Calculated properties

BiIn$_{2}$Se$_{4}$ [P4/nnc], Se-site F, in the growth that favours it most by r²SCAN+rVV10 with HSE06 band edges -> defect formation energy E^f for a mid-gap Fermi level 0.95 eV